{"compound": "zirconium titanium cobalt silicide (ZrTiCoSi2)", "space_group": "#119", "system": "neutral Co-site vacancy (V_Co), 25-site supercell, all Δμ = 0 relative to the elemental phases", "method": "r²SCAN", "remark": "doubtful: it includes the strain energy of another functional's geometry", "formation energy [eV]": 2.10}
{"compound": "Sn2SiGe7", "space_group": "Cm", "system": "neutral Sn vacancy (next to 4 Ge), 30-atom cell, from the pure elements", "method": "SevenNet-0 (machine-learned potential)", "formation energy [eV]": 1.09}
{"compound": "Ga3AlO6", "space_group": "Cm", "system": "neutral O vacancy (site 5 of 6), 30-atom cell, from the pure elements", "method": "vdW-DF-cx", "remark": "doubtful: it includes the strain energy of another functional's geometry", "formation energy [eV]": 4.98}
{"compound": "hexagonal WC", "space_group": "P-6m2", "system": "neutral W vacancy, under -3% of biaxial strain in the (0001) plane, 36-atom cell, C-rich", "method": "GGA-PBE", "formation energy [eV]": 5.94}
{"compound": "magnesium zinc oxide (MgZn2O3)", "space_group": "#146", "system": "neutral O-site vacancy (V_O) (site 4 of 4), 24-site supercell, all Δμ = 0 relative to the elemental phases", "method": "GGA-PBEsol", "formation energy [eV]": 3.87}
{"compound": "Mn3Co2Ni7", "space_group": "P2/m", "system": "neutral Ni vacancy (site 2 of 5), 24-atom cell, from the pure elements", "method": "r²SCAN", "formation energy [eV]": 1.98}
{"compound": "titanium tantalum niobium silicide (Ti2TaNbSi8)", "space_group": "#8", "system": "neutral Si-site vacancy (V_Si) (site 2 of 6), 24-site supercell, all Δμ = 0 relative to the elemental phases", "method": "GGA-PBEsol", "formation energy [eV]": 0.01}
{"compound": "Al3PAsSb", "space_group": "#156", "system": "neutral As-site vacancy (V_As), 24-site supercell, all Δμ = 0 relative to the elemental phases", "method": "TPSS", "remark": "doubtful: it includes the strain energy of another functional's geometry", "formation energy [eV]": 3.92}
{"compound": "SnSi3Ge4", "space_group": "#115", "system": "neutral Si-site vacancy (V_Si) (site 2 of 2), 32-site supercell, all Δμ = 0 relative to the elemental phases", "method": "PET-OMat-S (machine-learned potential)", "formation energy [eV]": 2.37}
{"compound": "Ni3Cu3Al2", "space_group": "P-4m2", "system": "neutral Al vacancy, 32-atom cell, from the pure elements", "method": "PET-OMat-S (machine-learned potential)", "formation energy [eV]": 2.85}
{"compound": "CuAu-ordered AlGaAs2", "space_group": "#115", "system": "neutral Al-on-Ga antisite (Al_Ga), 64-site supercell, all Δμ = 0 relative to the elemental phases", "method": "PET-OMAD-S (machine-learned potential)", "formation energy [eV]": -0.25}
{"compound": "cubic Y2O3", "space_group": "#206", "system": "neutral Y-site vacancy (V_Y) (site 1 of 2), oxygen-rich, 40 atoms/cell", "method": "GGA-PBE", "formation energy [eV]": 4.63}
{"compound": "Si3CO8", "space_group": "#5", "system": "neutral interstitial H (H_i), 24-site supercell, all Δμ = 0 relative to the elemental phases", "method": "MACE-MPA-0+D3(BJ) (machine-learned potential)", "formation energy [eV]": 0.33}
{"compound": "indium aluminum arsenide (In5AlAs6)", "space_group": "#1", "system": "neutral In-on-As antisite (In_As) (site 5 of 6), 24-site supercell, all Δμ = 0 relative to the elemental phases", "method": "MACE-MPA-0 (machine-learned potential)", "formation energy [eV]": 1.66}
{"compound": "Ge", "space_group": "#206", "system": "neutral monovacancy (V_Ge), 32-site supercell, all Δμ = 0 relative to the elemental phases", "method": "GFN1-xTB (tight binding)", "formation energy [eV]": 0.71, "experimental value": "Ge (Fd-3m): vacancy formation energy = 2 eV (from quenched-in acceptor attributed to vacancy, quenching)"}
{"compound": "Mo4Se7Te", "space_group": "#156", "system": "neutral Se-site vacancy (V_Se) (site 3 of 7), 36-site supercell, all Δμ = 0 relative to the elemental phases", "method": "PBE+D3(BJ)", "formation energy [eV]": 3.19}
{"compound": "Zn4SeS3", "space_group": "#215", "system": "neutral Se-site vacancy (V_Se), 32-site supercell, all Δμ = 0 relative to the elemental phases", "method": "r2SCAN+D4", "formation energy [eV]": 3.96}
{"compound": "WTiS2Te2", "space_group": "P-6m2", "system": "neutral S-on-W antisite, 24-atom cell, from the pure elements", "method": "GGA-PBE", "remark": "doubtful: it includes the strain energy of another functional's geometry", "formation energy [eV]": 1.63}
{"compound": "GaAl2PAs2", "space_group": "P3m1", "system": "neutral Ga vacancy, 24-atom cell, from the pure elements", "method": "GGA-PBE", "formation energy [eV]": 3.33}
{"compound": "Ti4C3N", "space_group": "#166", "system": "neutral N-site vacancy (V_N), 32-site supercell, all Δμ = 0 relative to the elemental phases", "method": "GGA-PBE", "formation energy [eV]": 2.65}
{"compound": "tantalum tungsten sulfide (TaWS4)", "space_group": "#164", "system": "neutral S-on-W antisite (S_W), 36-site supercell, all Δμ = 0 relative to the elemental phases", "method": "MACE-MPA-0 (machine-learned potential)", "remark": "doubtful: it includes the strain energy of another functional's geometry", "formation energy [eV]": 5.33}
{"compound": "cubic Li3Sb", "system": "neutral Li-site vacancy (V_Li) (next to 8 Li), lithium-rich, 32 atoms/cell", "method": "PW91", "remark": "doubtful", "formation energy [eV]": 0.90}
{"compound": "rock-salt SrS", "space_group": "Fm-3m", "system": "neutral Li interstitial, 32-atom cell, S-rich", "method": "PET-OMat-S (machine-learned potential)", "formation energy [eV]": 0.65}
{"compound": "GeSi5N8", "space_group": "#166", "system": "neutral Si-site vacancy (V_Si) (6-fold site), 28-site supercell, all Δμ = 0 relative to the elemental phases", "method": "LDA", "remark": "doubtful: it includes the strain energy of another functional's geometry", "formation energy [eV]": 9.67}
{"compound": "MgInAlO4", "space_group": "R3m", "system": "neutral In vacancy, 28-atom cell, from the pure elements", "method": "GGA-PBE", "formation energy [eV]": 8.35}
{"compound": "LuBi2O4Cl", "space_group": "P4/mmm", "system": "neutral Bi interstitial, 32-atom cell, from the pure elements", "method": "PBE+D4", "remark": "doubtful: it includes the strain energy of another functional's geometry", "formation energy [eV]": 4.92}
{"compound": "barium scandium tantalum oxide (Ba2ScTaO6)", "space_group": "#123", "system": "neutral O-site vacancy (V_O) (next to 2 Sc), 30-site supercell, all Δμ = 0 relative to the elemental phases", "method": "GGA-PBEsol", "remark": "doubtful: it includes the strain energy of another functional's geometry", "formation energy [eV]": 5.52}
{"compound": "Sn2GeSiO8", "space_group": "#5", "system": "neutral O-site vacancy (V_O) (next to 1 Ge), 24-site supercell, all Δμ = 0 relative to the elemental phases", "method": "MACE-MPA-0+D3(BJ) (machine-learned potential)", "formation energy [eV]": 3.81}
{"compound": "HfZrGe2O8", "space_group": "I-4", "system": "neutral O vacancy (site 2 of 2), 24-atom cell, from the pure elements", "method": "GGA-PBEsol", "formation energy [eV]": 4.01}
{"compound": "LiRuZn2", "space_group": "Fm-3m", "system": "neutral Ru-on-Li antisite, 32-atom cell, from the pure elements", "method": "r²SCAN", "formation energy [eV]": 0.74}
{"compound": "InGa5As2Sb4", "space_group": "P1", "system": "neutral Sb vacancy (site 3 of 4), 24-atom cell, from the pure elements", "method": "LDA", "remark": "doubtful: it includes the strain energy of another functional's geometry", "formation energy [eV]": 2.54}
{"compound": "cubic perovskite SrTiO3", "system": "neutral Ti-on-Sr antisite (Ti_Sr), 40-site supercell, all Δμ = 0 relative to the elemental phases", "method": "GGA-PBE", "formation energy [eV]": 4.72}